First-principles data

Formula; Case; Theory; Remark; Result
surface step COH* ⟶ OH* + C* on the silicon-terminated (112) facet of tetragonal WSi2; -; optB88-vdW//rev-vdW-DF2; "the same calculation in rev-vdW-DF2 missed its lab check; the surface itself rearranges"; activation barrier from the adsorbed reactant 0.90 eV
H⁻ + SnH(SiH3)⁺ (rearranged) ion-pair channel of gas-phase SnH2(SiH3) under electron impact; -; PBE0-D3(BJ)//ωB97X-D3(BJ); not checked against measurements; thermochemical threshold energy at 0 K 8.92 eV
polar orthorhombic (Pca21) ZrO2 with Ti on 6.25% of the cation sites; (111) film at +1% biaxial strain, one quasi-random Zr30Ti2O64 cell; DFT (r2SCAN); not checked against measurements; calculated band gap (counting any defect levels) 3.47 eV
reaction Ni(iPr-amd)* + H* → Ni* + HiPr-amd* on Ni-terminated δ-Ni2Si(100) (axes b < a < c); HiPr-amd: N,N'-diisopropylacetamidine, iPr-amd: N,N'-diisopropylacetamidinate; RPBE//rev-vdW-DF2; this method puts whole depositions too far uphill; reaction energy (each species adsorbed separately) -0.45 eV
bare (0001) face of ruthenium; "reaction Hf(MeCp)2Me(OMe) → C14H19HfO* + H* (by C-H scission; Hf(MeCp)2Me(OMe) = methoxo(methyl)bis(methylcyclopentadienyl)hafnium) at a full inhibitor layer of (dimethylamino)trimethylsilane (bound by SiMe3(NMe2) → SiC5H14N* + ½ H2; 1.9 per nm²), less one molecule per cell,, in-plane cell area 1.57 nm²"; rev-vdW-DF2//r²SCAN+rVV10; "not checked against measurements; other bonds change too; the inhibitors move aside, over an unknown barrier"; reaction energy (from the separated reactants to the adsorbed products) -2.22 eV
organosilicate glass (SiCOH) with CH3/Si = 1 (Si22C22O33H66 model); reaction Si-CH3 + NH3 → Si-NH2 + CH4 of one molecule with one Si-CH3 bond, lowest among the bonds of this kind examined; r²SCAN+rVV10; "this method missed its lab check on reaction energies; the glass is a bond-switching model"; reaction energy (from the free gas and the empty glass, with the by-product removed to the gas, negative if favourable) -0.80 eV
the gas-phase ion-pair formation e⁻ + AlF(NH2)2 → AlF(NH2)⁺ + NH2⁻ + e⁻; -; PBE0-D3(BJ)//ωB97X-D3(BJ); not checked against measurements; thermochemical threshold energy at 0 K 11.55 eV
Rh(211): NCCN* → 2 CN*; -; RPBE//rev-vdW-DF2; not checked against measurements; reaction energy (each species adsorbed separately) -1.77 eV
N-for-O substitution in amorphous In-Ga oxide with 2 In to every 1 Ga; at the oxygen site bound to gallium at 1.92 and 1.93 Å and to indium at 2.12 and 2.17 Å prior to defect formation; HSE06 (relaxed in HSE06); "a learned potential made the glass; not checked against measurements, and a related check on crystals missed; the RPA puts such levels lower in energy; one site in one model"; transition level below conduction band (+1/-1) 0.98 eV
the reaction cyclo[C(CHCH3)CHCHCHCH]* → cyclo[C(CHCH2)CHCHCHCH]* + H* on Si-terminated IrSi(011) (axes b < a < c); -; rev-vdW-DF2; not checked against measurements; reaction energy (each species adsorbed separately) 0.31 eV
reaction Mo((CH3)3CN)(N(CH3)2)2* → Mo(N(CH3)2)2* + (CH3)3CN* on Si-terminated tetragonal MoSi2(112); -; harmonic transition-state theory on r²SCAN+rVV10//rev-vdW-DF2; "the same calculation in rev-vdW-DF2 missed its lab check on barriers; the barrier may be far too high, as the path may not begin at the reactant's lowest pose"; "log10 of the forward rate constant in s⁻¹ (200 °C) 2.6; log10 of the forward rate constant in s⁻¹ (300 °C) 4.4; log10 of the forward rate constant in s⁻¹ (400 °C) 5.7; log10 of the backward rate constant in s⁻¹ (300 °C, per site at unit coverages) -3.9"
amorphous In-Ga-Zn-O (In:Ga:Zn = 2:3:1); "O atom (bonded to 1 In, 2 Ga and 1 Zn; to 1 In, 1 Ga and 1 Zn without the defect; 3.50 Å from the defect) at an O vacancy holding one H (charge +1; as H on metal; the missing O was bonded to 1 In, 2 Ga and 1 Zn; nearest metals Ga at 2.0 Å, Ga at 2.2 Å, Zn at 2.2 Å, In at 2.6 Å and Ga at 2.9 Å)"; LAK on r²SCAN geometries; "such values missed their lab check; a learned potential made the glass; includes a lasting rearrangement of the glass; the sign means little, as η is near 1"; quadrupole coupling C_Q of ¹⁷O -2.50 MHz